Simulation summary

M'-type yttrium orthotantalate, at 10 GPa; DFT (PBE); mean electron effective mass: 1.70 electron masses
AsGa<sub>2</sub>BN<sub>4</sub> [#6], on the lattice of InGa2BN4; DFT (PBE); mean electron effective mass: 0.43 electron masses
ZnTe [F-43m], +1.2% biaxial strain in the (001) plane; WC; mean electron effective mass: 0.07 electron masses [lab value: unstrained ZnTe (cubic (Td), F-43m): electron mass = 0.12 m_e (single crystal)]
Cu<sub>2</sub>ZnHfSe<sub>4</sub> [#121], at 4 GPa; DFT (PBEsol); mean electron effective mass: 0.54 electron masses